Simulation summary

* ThSbSe (P4/nmm): r2SCAN+rVV10 unscreened plasma energy of free electrons 4.58 eV, least unscreened plasma energy over polarisations 1.32 eV, lowest plasmon 16.32 eV, sunlight absorbed by an opaque piece 52 %, daylight through a 10 nm film 51 %, width of hyperbolic range 0.68 eV
* tetradymite-type Bi2Te2Se (R-3m): r2SCAN+rVV10 field gradient Vzz (Bi) 1.09 ×10²¹ V/m², field gradient's asymmetry (Bi) 0.00, quadrupole coupling size (Bi) 11.1 MHz, highest NQR line (Bi) 1.85 MHz, field gradient Vzz (Te) -2.21 ×10²¹ V/m², field gradient's asymmetry (Te) 0.00
* UNa<sub>2</sub>SiO<sub>6</sub> (I4<sub>1</sub>/acd): DFT (r2SCAN) mean Bader basin volume (Na) 9.3 Å³, mean Bader basin volume (U) 14.4 Å³, mean Bader basin volume (Si) 2.9 Å³, mean Bader basin volume (O) 17.2 Å³
* LiY4ZnAl2 (R-3m): DFT (r2SCAN) mean Bader basin volume (Li) 3.9 Å³, mean Bader basin volume (Y) 19.6 Å³, mean Bader basin volume (Zn) 26.9 Å³, mean Bader basin volume (Al) 40.7 Å³